Calculated properties

Compound; Space group; Case; Method; Remark; Electron band mass [m_0]
BeHgS2; Pmn2_1, #31; -; sX-LDA; -; 0.23
CsGaCl3; P-1, #2; -; PBEsol+D3(BJ); -; 0.92
WO2Cl2; Cc, #9; -; r²SCAN; -; 0.76
PbSn2Se2Te; P3m1; -; r²SCAN; -; 0.34
Ag2GeSiS4; Pmn2_1, #31; -; LDA; -; 0.63
CuZn2P2O8; P-1, #2; -; BEEF-vdW; doubtful; 3.90
orthorhombic SiP2; Pnma; sheet, 1 layer; EV93; -; 0.27
YSc2Al2N5; C2/m; -; GGA-PBEsol; doubtful; 0.36
Cd3Al2GaBi3Te3; Cm; -; HISS; -; 0.03
Ba3CaTe3Se; Amm2, #38; -; HSE; doubtful; 0.37
Al2SiS; I-42d, #122; -; HSE12; -; 0.33
AlPS4; C2/m, #12; atomically thin sheet, number of layers: 3; rVV10; -; 0.52